Calculated properties

Calculations on spinel ZnGa2O4 in Fd-3m (-1% uniaxial strain along [111]) with GFN1-xTB (tight binding) yield an E(ε) − E(0) of 0.471 meV atom⁻¹ and a uniaxial normal stress (compression negative) of -1.296 GPa.
Calculations on BeZnGe2As4 in I-4 (+0.5% uniaxial strain along [110]) with SevenNet-l3i5+D3(BJ) (machine-learned potential) yield an E(ε) − E(0) of 0.124 meV atom⁻¹ and a uniaxial normal stress (compression negative) of 0.374 GPa.
Calculations on chalcopyrite AgInS2 in I-42d (+1% uniaxial strain along [100]) with DFT (PBEsol) yield an E(ε) − E(0) of 0.199 meV atom⁻¹ and a uniaxial normal stress (compression negative) of 0.270 GPa.
With PET-OMAD-S (machine-learned potential), we obtain for GaAl5P5As in Cm, No. 8 ((001) plane strained biaxially by +2%, remaining dimensions unchanged) an E(ε) − E(0) of 9.600 meV atom⁻¹ and a mean biaxial stress (tension positive) of 3.551 GPa.
Calculations on Ag2B2SeTe3 in C2 (+3% biaxial strain in the (001) plane) with r2SCAN meta-GGA yield an E(ε) − E(0) of 10.60 meV atom⁻¹ and a mean biaxial stress (tension positive) of 2.468 GPa.
With DFT (PBEsol), we obtain for B1 magnesia (+0.8% uniaxial deformation along [110]) an E(ε) − E(0) of 0.563 meV atom⁻¹ and a uniaxial normal stress (compression negative) of 2.393 GPa.
Calculations on L21 GdPd2In (-1% biaxial strain parallel to (001)) with PET-OMat-S (machine-learned potential) yield an E(ε) − E(0) of 0.925 meV atom⁻¹ and a mean biaxial stress (tension positive) of -0.741 GPa.
With TM, we obtain for NaBaSF in P4/nmm (+2.4% uniaxial strain along [001]) an E(ε) − E(0) of 1.380 meV atom⁻¹ and a uniaxial normal stress (compression negative) of 0.935 GPa.